Sn4CuAuNi2 (P-31m, #162) was studied in HSE12s, where its theoretical bandgap equals 0.00 eV. Within HISS, InAu2PdCo (P3m1, #156) (+1% uniaxial strain along [0001]) is found to have a net magnetization of 0.00 Bohr magnetons per atom. Within rev-vdW-DF2, Mo3TaTe8 (Imm2, #44) is found to have a formation energy per atom of -0.27 eV/atom. FeCoNi5 (R3m) was studied in PET-OMat-S (machine-learned potential), where its arithmetic mean of the Voigt and Reuss shear moduli equals 91.49 GPa, its Hill-averaged Young's modulus equals 233.6 GPa, its C11 equals 322.8 GPa, its C12 equals 120.4 GPa, its C13 equals 81.43 GPa and its C33 equals 356.2 GPa. C4H4Br2 (P-1, #2) (on the lattice of C4H4I2) was studied in r²SCAN+D3(BJ), where its hole effective mass (harmonic mean over directions) equals 4.238 m₀. Within GGA-PBEsol, CsFr3BrCl3 (Amm2, #38) (remark: without LO-TO splitting) is found to have a maximum zone-center phonon frequency (no LO-TO splitting) of 128 cm^-1. Within LAK, Ti6Al2O (P-3m1) is found to have a formation energy per atom of -0.91 eV/atom. NbBiO4 (Cmc21, #36) (+2% uniaxial strain along [010]) was studied in r²SCAN, where its maximum first-shell Nb–neighbour separation r_max equals 2.213 Å and its average lateral strain equals -0.181 %.